DFT results

Calculations on kyawthuite (BiSbO$_{4}$) with a symmetry test for polarity (on r2SCAN's structure) yield an ideal switching field of 0 MV/cm.
Calculations on Cs$_{2}$Zr(BO$_{3}$)$_{2}$ (R$\bar{3}$m, No. 166) with a symmetry test for polarity (on r2SCAN's structure) yield an ideal switching field of 0 MV/cm.
Calculations on BaBi$_{2}$O$_{6}$ (P$\bar{3}$1m, No. 162) with a symmetry test for polarity (on r2SCAN's structure) yield an ideal switching field of 0 MV/cm.